{"compound": "AgAuF2", "space_group": "No. 166", "method": "DFT-r2SCAN", "Vzz at the Au nucleus [×10²¹ V/m²]": -9.24, "EFG asymmetry parameter η at the Au site": 0.00, "Au quadrupolar coupling magnitude [MHz]": 122, "highest nuclear quadrupole resonance frequency of gold [MHz]": 61.1}
{"compound": "BaMn2PN", "space_group": "No. 63", "method": "DFT-r2SCAN", "AFM ordering temperature (TN) [K]": 521, "maximum magnon velocity [km s⁻¹]": 49}
{"compound": "AmPd2Au3", "space_group": "No. 191", "system": "197Au Mössbauer effect", "method": "DFT-r2SCAN", "gold quadrupole splitting Δ [mm/s]": -2.86, "Vzz at the Au nucleus [×10²¹ V/m²]": -23.7, "EFG asymmetry parameter η at the Au site": 0.94}
{"compound": "c-BN(100)/CuBS2(101)", "method": "r²SCAN+rVV10", "shortest distance across the interface [angstrom]": 1.96}
{"compound": "MnCu4In", "space_group": "No. 186", "method": "r²SCAN+SOC", "MCA constant [MJ/m³]": -0.039, "E_MCA [meV per magnetic atom]": -0.020}
{"compound": "Mg3PtGa", "space_group": "No. 14", "method": "DFT-r2SCAN", "Vzz at the Pt nucleus [×10²¹ V/m²]": -22.2, "EFG asymmetry parameter η at the Pt site": 0.23}
{"compound": "Na4Li5(BO3)3", "space_group": "No. 15", "system": "temperature: 300 K", "method": "DFT-r2SCAN", "heat-capacity-weighted relative anharmonic linewidth (% of phonon frequency)": 4.2}
{"compound": "Sc4IrAu2", "space_group": "R-3m", "method": "DFT-r2SCAN", "Vzz at the Ir nucleus [×10²¹ V/m²]": 2.53, "EFG asymmetry parameter η at the Ir site": 0.00, "Ir quadrupolar coupling magnitude [MHz]": 49.9, "highest nuclear quadrupole resonance frequency of iridium [MHz]": 24.9, "Vzz at the Au nucleus [×10²¹ V/m²]": -1.39, "EFG asymmetry parameter η at the Au site": 0.00}
{"compound": "MnNi5", "space_group": "No. 65", "method": "r²SCAN+SOC", "MCA constant [MJ/m³]": 0.17, "E_MCA [meV per magnetic atom]": 0.012, "μ₀H_K [T]": 0.34, "dimensionless magnetic hardness (κ)": 0.37, "upper limit of the energy product [kJ/m³]": 246}
{"compound": "interface of GaSb with In0.0625Al0.9375As0.0625P0.1875Sb0.75, strained to GaSb (001)", "method": "HSE06+SOC", "remark": "the electron barrier from the first layer into the second and hole barrier from the first layer into the second missed their lab checks", "conduction band offset Ec(In0.0625Al0.9375As0.0625P0.1875Sb0.75) − Ec(GaSb) [eV]": 0.240}
{"compound": "CuScOSe", "space_group": "No. 129", "system": "electron carriers", "method": "HSE06+SOC", "Seebeck coefficient S at T = 900 K and doping concentration 1e+18 cm⁻³ [μV K⁻¹]": -789, "Seebeck coefficient S at T = 900 K and doping concentration 1e+19 cm⁻³ [μV K⁻¹]": -591, "Seebeck coefficient S at T = 900 K and doping concentration 1e+20 cm⁻³ [μV K⁻¹]": -393, "Seebeck coefficient S at T = 900 K and doping concentration 1e+21 cm⁻³ [μV K⁻¹]": -198}
{"compound": "bilayer ZnIn2S4 (space group 160)", "method": "r²SCAN+rVV10", "normal stiffness per unit area [GPa/nm]": 47.6, "shear stiffness per unit area [GPa/nm]": 14.7, "spacing between the closest atomic planes of the two layers [angstrom]": 2.934}
{"compound": "I-42d MgSiAs2(001) on F-43m AlAs(100), fit 2", "method": "r²SCAN+rVV10 with dielectric-dependent hybrid r²SCAN band edges", "remark": "not checked against measurements", "conduction band offset Ec(MgSiAs2) − Ec(AlAs) [eV]": -0.01}
{"compound": "RbK2CrF8", "space_group": "P2/m", "method": "r²SCAN+U shifted to the HSE06 gap", "principal refractive index at 589 nm (axis nearly normal to the ab plane)": 1.47, "nb(589 nm)": 1.50, "refractive index at 589 nm in a direction 7° from the a axis": 1.64}
{"compound": "I4/mmm WSi2(101) on C2/m BiS2(10-1)", "method": "r²SCAN+rVV10 with HSE06 band edges", "remark": "this method failed a lab check: a barrier's change between two metals on one substrate", "Schottky barrier to the conduction band [eV]": 0.54}
{"compound": "MnRh4Zn3", "space_group": "Pmmm", "method": "r²SCAN+SOC", "MCA constant [MJ/m³]": 0.21, "E_MCA [meV per magnetic atom]": 0.14, "μ₀H_K [T]": 1.2, "dimensionless magnetic hardness (κ)": 1.20, "upper limit of the energy product [kJ/m³]": 36}